DFT results

- PdNiGeSi, (010)-oriented film, slab thickness of about 12 Å, indexed in the ordered cell, Ge atoms nearest the surface replaced with V: DFT (r2SCAN) calculated band gap 0.00 eV